Simulation summary

crystal, space group, theory, density of states within about 0.2 eV of the Fermi energy [states/eV per atom], mean carrier speed at the Fermi energy [10⁵ m/s], relative total energy (C222 phase taken as zero) [meV atom⁻¹]
SiSn, Pm-3m, DFT-r2SCAN, 0.515, 14.69, 244.7